First-principles data

r2SCAN meta-GGA predicts that AlAs₄B₃ (space group R3m) (pressurized to 5 GPa) has a lowest optical phonon frequency at Γ (imaginary shown as negative) of 72.84 cm-1.
HSE06 hybrid DFT predicts that chalcopyrite CuGaS₂ (ε_biax = +0.75% in the (001) plane) has a lowest optical phonon frequency at Γ (imaginary shown as negative) of 79.53 cm-1.